{"formula": "amorphous GeS2", "case": "reaction Ge-S + HBr → Ge-Br + H-S of one molecule with one Ge-S bond, at one 2.14 Å bond picked for a low product, with the attacked Ge bonded to 3 S, and the leaving S to 2 Ge at an angle of 104° to the bond, in the product", "xc": "r2SCAN+rVV10", "remark": "a learned potential made the glass; the molecule splits at another bond first; the attacked bond doesn't fully break", "distance between the attacked Ge and the leaving S [Å]": 2.31, "distance between the attacked Ge and the Br of the molecule [Å]": 2.30, "distance between the Br of the molecule and the transferred H [Å]": 3.31, "leaving S–transferred H separation [Å]": 1.37}